First-principles data

Sn3Se5S in R3 / r2SCAN+D3(BJ) (remark: doubtful: it includes the strain energy of another functional's geometry) / ΔE_mix vs. P-3m1 SnS₂ and P-3m1 SnSe₂: 3.362 meV atom⁻¹